* bare TiN(100) surface, reaction CoCp(CO)2 → Co(CO)2* + C5H5* (CoCp(CO)2 = dicarbonyl(cyclopentadienyl)cobalt), 1.16 nm² periodic slab model: r2SCAN+rVV10 (remark: not checked against measurements) reaction energy with the products still adsorbed, referenced to the separated reactants -1.00 eV
* amorphous SiO$_2$ surface with an OH density of 4.1 nm⁻², reaction O-H* + MoO2Cl2 → O-MoO2Cl* + HCl at a full inhibitor layer of butylphosphonic acid (bound by BuPO3H2 + OH* → PC4H10O3* + H2O; 3.4 per nm²), 1.45 nm² periodic slab model: ωB97M-V//r2SCAN+rVV10 (remark: not checked against measurements; one patch of a glass that a learned potential made; the slab has a lower form) reaction energy with the products still adsorbed, referenced to the separated reactants 0.80 eV
* amorphous HfO$_2$ surface with an OH density of 6.7 nm⁻², reaction O-[C4H12NSi]* + HfCp(NMe2)3 → O-Hf(C5H5)(NMe2)2* + [C4H12NSi]NMe2 (HfCp(NMe2)3 = (cyclopentadienyl)tris(dimethylamido)hafnium) at a full inhibitor layer of bis(dimethylamino)dimethylsilane (bound by SiMe2(NMe2)2 + H* → SiC4H12N* + C2H7N; 1.7 per nm²), 1.19 nm² periodic slab model: rev-vdW-DF2//r2SCAN+rVV10 (remark: not checked against measurements; one patch of a glass that a learned potential made; other bonds change too) reaction energy with the products still adsorbed, referenced to the separated reactants 0.02 eV, ΔE$_r$ for non-interacting reactants going to non-interacting products -0.01 eV
* H transfer from adsorbed SiH$_2$OC(CH$_3$)(CHC(CH$_3$)(O)) to the Si-terminated IrSi(011) surface (lattice constants b < a < c) to give SiHOC(CH$_3$)(CHC(CH$_3$)(O))* and H*: RPBE//rev-vdW-DF2 (remark: not checked against measurements) Δ$_r$E for separately adsorbed species -0.21 eV